First-principles data

LaNiRhP2 (space group P4/nmm, tetragonal) by DFT (r2SCAN) → field gradient Vzz (La) -2.37 ×10²¹ V/m², field gradient's asymmetry (La) 0.00, quadrupole coupling size (La) 11.8 MHz, highest NQR line (La) 2.53 MHz, field gradient Vzz (Ni) 0.28 ×10²¹ V/m², field gradient's asymmetry (Ni) 0.00
KAgZrSe3 (space group Cmcm) by r2SCAN+rVV10 → electrons per atom (filled shells, K 3p) 6.0, band centre from the valence band top (filled shells, K 3p) -14.17 eV, electrons per atom (filled shells, Ag 4d) 9.7, band centre from the valence band top (filled shells, Ag 4d) -4.55 eV, electrons per atom (filled shells, Zr 4d) 2.7, electrons per atom (filled shells, Se 4p) 4.8
silver neptunyl(V) selenite (AgNpO2(SeO3)) (space group P-1, triclinic) by DFT (r2SCAN) → elastic constant (C11) 151 GPa, elastic constant (C12) 40.1 GPa, elastic constant (C13) 30.5 GPa, elastic constant (C22) 127 GPa, elastic constant (C23) 23.6 GPa, elastic constant (C33) 103 GPa
Y2Ni7Al12 (space group P-6, hexagonal) by DFT (r2SCAN) → interband ε2 (3 eV) 19, interband ε2 (5 eV) 9.1
Ca2GaRhO5 (space group Cmc21) by DFT (r2SCAN) → bulk over shear modulus 2.00, longitudinal sound speed 6.09 km/s, transverse sound speed 3.34 km/s, mean sound speed 3.72 km/s, Debye temperature 488 K, minimum lattice thermal conductivity 1.4 W/(m K)
ScPd2In2 (space group R-3m) by DFT (r2SCAN) → mean Bader basin volume (Sc) 11.4 Å³, mean Bader basin volume (Pd) 20.7 Å³, mean Bader basin volume (In) 20.1 Å³
Ba8RuAg2 (space group C2/m, monoclinic), 99Ru Mössbauer spectrum by r2SCAN+rVV10 → isomer shift against Ru metal (Ru) 0.13 mm/s, quadrupole coupling (Ru) -0.13 mm/s, field gradient Vzz (Ru) -1.70 ×10²¹ V/m², field gradient's asymmetry (Ru) 0.09
Na2PtH4 (space group I4/mmm) by r2SCAN shifted to the HSE06 gap → refractive index at long wavelengths 1.89, electronic permittivity 3.59, refractive index at 589 nm 1.97, birefringence at long wavelengths 0.003, birefringence at 589 nm 0.051, Abbe number 14
Tl2UBr2Cl4 (space group C2/m, monoclinic) by hybrid DFT (HSE06) → sizes of the largest moments within atomic spheres (U) 1.87 μB
Au2InTe (space group P4/mmm, tetragonal) by DFT (r2SCAN) → wavelength (dip in reflectance) 600 nm, reflectance (dip in reflectance) 65 %
ordered Sn1.5Ge0.5S3 (space group P2_1/m, monoclinic) by r2SCAN+rVV10 → electrons per atom (filled shells, Sn 5s) 1.4, band centre from the valence band top (filled shells, Sn 5s) -7.29 eV, electrons per atom (filled shells, Sn 5p) 1.9, electrons per atom (filled shells, Ge 4s) 1.8, band centre from the valence band top (filled shells, Ge 4s) -6.53 eV, electrons per atom (filled shells, Ge 4p) 1.9
Ba4Ta2O9 (space group P-3c1, trigonal) by DFT (r2SCAN) → mean Bader charge (Ba) 1.58 e, mean Bader charge (Ta) 2.95 e, mean Bader charge (O) -1.36 e
K2PdVSe4 (space group Fddd) by r2SCAN+rVV10 → states at the Fermi level 0.54 per eV per atom
C9H7ClN2 (space group P-1, triclinic) by r2SCAN+rVV10 → electrons per atom (filled shells, Cl 3p) 5.1, band centre from the valence band top (filled shells, Cl 3p) -2.97 eV
Cs2KTaPo4 (space group I-42m, tetragonal) by r2SCAN+rVV10 → field gradient Vzz (Po) 8.97 ×10²¹ V/m², field gradient's asymmetry (Po) 0.15
Cs2NaCeBr6 double perovskite by r2SCAN+U shifted to the HSE06 gap → refractive index at long wavelengths 1.63, electronic permittivity 2.64, refractive index at 589 nm 1.64, Abbe number 51, onset of direct absorption at 1 per μm 6.11 eV, computed onset above band gap 1.30 eV
NaAg2PS4 (space group I-42m, tetragonal) by DFT (r2SCAN) → volume 22 Å³/atom
TmRh4B4 (space group P42/nmc) by DFT (r2SCAN) → nearest neighbours (B–B) 1.80 Å, nearest neighbours (Rh–B) 2.19 Å, nearest neighbours (Tm–Rh) 2.92 Å
Sc2Ni3CuSi4 (space group P-4m2) by DFT (r2SCAN) → elastic constant (C11) 244 GPa, elastic constant (C12) 72.3 GPa, elastic constant (C13) 136 GPa, elastic constant (C33) 218 GPa, elastic constant (C44) 76.0 GPa, elastic constant (C66) 61.4 GPa
LaBeH5 (space group Imm2, orthorhombic) by DFT (r2SCAN) → states at the Fermi level per eV per atom of its element (La 5d) 0.15, states at the Fermi level per eV per atom of its element (La 4f) 0.024, states at the Fermi level per eV per atom of its element (H 1s) 0.006
CsTlCrO4 (space group P2_1/m, monoclinic) by DFT (r2SCAN) → volume 20 Å³/atom
CsAgSnBr4 (space group P2_1/m, monoclinic) by r2SCAN+rVV10 → mean Bader charge (Cs) 0.86 e, mean Bader charge (Ag) 0.45 e, mean Bader charge (Sn) 1.14 e, mean Bader charge (Br) -0.61 e
C8H19AlCl2N2 (space group P2_1, monoclinic) by r2SCAN+rVV10 → field gradient Vzz (Al) -3.87 ×10²¹ V/m², field gradient's asymmetry (Al) 0.32, quadrupole coupling size (Al) 13.7 MHz, highest NQR line (Al) 4.04 MHz
EuMgF4 (space group Cmcm, orthorhombic) by DFT (r2SCAN) → field gradient Vzz (Eu) 17.3 ×10²¹ V/m², field gradient's asymmetry (Eu) 0.52, quadrupole coupling size (Eu) 377 MHz, highest NQR line (Eu) 108 MHz, field gradient Vzz (Mg) 1.09 ×10²¹ V/m², field gradient's asymmetry (Mg) 0.02